r2SCAN gives the 30° Shockley partial in CdTe (F-43m) (Burgers vector 1/6⟨112⟩, line along ⟨110⟩, glide plane (111), core structure: glide set, unreconstructed, dipole array with cores 22 Å apart) (remark: this method missed its lab check) a core energy relative to the lowest-energy core structure in r2SCAN, average of the Cd and Te cores of 0.002 eV/Å.

PBEsol gives ferroelectric Pca21-phase HfO2 with uncompensated V_O (1.56% of O sites) (fully relaxed (zero stress), Hf32O63 supercell, single ferroelectric domain, Voigt axes 1 ∥ long lattice vector and 3 ∥ P counted from fluorite) (remark: not checked against measurements) an elastic stiffness constant C44 of 91 GPa, an elastic stiffness constant C55 of 93 GPa and an elastic stiffness constant C66 of 134 GPa.

r2SCAN+rVV10 gives antipolar orthorhombic (Pbca) HfO2 with Ce on 6.25% of the cation sites, with the dopants filling adjacent cation planes in turn, normal to the polar phase's c axis (fully relaxed Hf30Ce2O64 supercell) an effective coordination number around Ce of 6.8, an average bond length l_av of Ce of 2.259 Å, an effective coordination number around Hf of 6.9, an average bond length l_av of Hf of 2.137 Å, an effective coordination number around O of 3.4 and an average bond length l_av of O of 2.140 Å.

r2SCAN with HSE06 band edges predicts that a B_i center in zinc-blende ZnSe (under the most favourable growth conditions for the dopant, Δμ_B = 0 eV relative to the elemental phase) (remark: a lower state may be missing; not checked against measurements) has a formation energy E_f of the defect with charge +2 for a Fermi level at the top of the valence band of 2.60 eV, a formation energy E_f of the defect with charge +1 for a Fermi level at the top of the valence band of 2.85 eV, a formation energy E_f of the defect with charge 0 for a Fermi level at the top of the valence band of 4.53 eV, a formation energy E_f of the defect with charge -1 for a Fermi level at the top of the valence band of 6.73 eV and a defect formation energy at mid-gap of 4.06 eV.

r2SCAN+rVV10 gives H_Se point defect in suspended monolayer GaSe (remark: not checked against measurements) an E_form (neutral, H2(g) and Se(s) reservoirs) of 3.19 eV.

r2SCAN gives F on O's site in amorphous In-Ga oxide (In:Ga = 1:1) (at an O site originally bonded to Ga at 1.84 Å, Ga at 1.86 Å, In at 2.08 Å, Fermi level at the conduction band minimum, against ½F2 and ½O2) (remark: a learned potential made the glass; not checked against measurements; one site in one model) a formation energy of the defect in the +1 charge state of -1.01 eV.

r2SCAN+rVV10//rev-vdW-DF2 predicts that the elementary step cyclo[C(CC)CHCH(O)CHCHCH]* + O* -> cyclo[C(CC)CCH(O)CHCHCH]* + OH* on the Mo(111) surface (remark: the same calculation in rev-vdW-DF2 missed its lab check) has an activation energy relative to the separately adsorbed reactants of 1.68 eV.

HSE06 predicts that a Si dangling bond (backed by two N and one O) with added O near the interface of SiO2 on Si3N4 (0.7 angstroms inside the Si3N4 (amorphous) from interface 2) (remark: one site in one model; this method missed its lab check) has an isotropic O-17 hyperfine coupling constant of the atom with the largest spin density, charge state 0 of -36.1 MHz.

ωB97M-V//r2SCAN+rVV10 with a CCSD(T) cluster correction predicts that the reaction O-SiH3* + H2O2 → O-SiH2(OH)* + H2O (oxidant's insertion; following O-H* + SiH3(NiPr2) → O-SiH3* + HNiPr2; the grafted Si is bonded to one O of the surface) on α-cristobalite SiO2(101) with 4.9 Q3 silanols (single Si-OH) per nm² (in-plane supercell area 1.63 nm²) (remark: not checked against measurements) has a forward barrier from an intermediate state of 1.60 eV.

LAK on r2SCAN geometries gives a Zn atom (bonded to 5 O; 2.67 Å from the defect) at interstitial H (charge -1; as a hydroxyl; nearest metals Zn at 2.3 Å, Zn at 2.5 Å, Zn at 2.7 Å, In at 2.7 Å and In at 2.8 Å) in a-In–Ga–Zn–O with cation ratio In:Ga:Zn = 4:2:3 (remark: such values missed their lab check; a learned potential made the glass; it may ionize in a larger cell; metals trap two of the electrons, and in HSE06 such forms are almost never as stable as charge +1) a ⁶⁷Zn NMR quadrupolar coupling parameter C_Q of 7.5 MHz.

ωB97M-V//ωB97X-D3(BJ) gives the gas-phase dissociative ionization e⁻ + RhMe2 → RhMe⁺ + CH3 + 2 e⁻ (remark: not checked against measurements) a thermochemical threshold at 0 K of 10.00 eV.

r2SCAN-D4//ωB97X-D3(BJ) gives the gas-phase dissociative electron attachment e⁻ + ZnMe(SH) → ZnMe⁻ + SH (remark: not checked against measurements) a thermochemical threshold at 0 K of 2.92 eV.

PBEsol on rescaled r2SCAN geometries predicts that a freestanding 0.48-nm-thick (100)-oriented thin film of W (tungsten) (Im-3m) (3 ML, T = 300 K, I ∥ [011]) (remark: not checked against measurements; functionals differ widely on its moments) has a ballistic-limit G/W of 12.4 G₀/nm, a ballistic conductance per unit area of 2.02 ×10¹⁵ S/m², a bulk-normalized ballistic conductance per area of 2.23, a σ/σ_bulk (same constant τ) of 1.30 and a ratio of majority-spin to total ballistic conductance of 51 %.

LAK predicts that La replacing Si in the Mo(110) / a-SiO2 / Mo(110) stack with 1.8 O atoms per nm² in excess (in a-SiO2, 8.7 Å from the outermost atomic plane of the electrode at interface 1, coordinated by 4 O, 8.9×10¹³ cm⁻²) (remark: one site in one model; includes a wider rearrangement of the stack; a lone defect's would differ; not checked against measurements) has a formation energy at the electrode's Fermi level (against double hcp La and Si) of 0.76 eV.

r2SCAN ΔSCF on r2SCAN+rVV10 geometries predicts that a surface N atom (bonded to 2 H and Si, and to Si of the adsorbate; level with the adsorbate-free surface's top heavy atom) beside intact adsorbed SiF4 on β-Si3N4(0001) slab terminated by 6.0 NH2 and 6.0 NH per square nanometer of surface (adsorbate coverage of 0.67 per nm²) (remark: its lab check passed, but had no case like this) has a N 1s core ionization energy (relative to the vacuum level of the surface with no adsorbate, calibrated using one experimental peak) of 403.90 eV, a N 1s core-level shift with respect to the substrate line of 3.48 eV, an initial-state N 1s chemical shift referenced to the substrate signal of 2.55 eV and a screening component of the substrate-referenced nitrogen 1s binding-energy shift of 0.93 eV.

PBEsol predicts that wurtzite GaN with Nd on 4.17% of the cation sites (stress-free, one quasi-random Ga46Nd2N48 cell) (remark: not checked against measurements) has a k_t^2 of 1.8 %.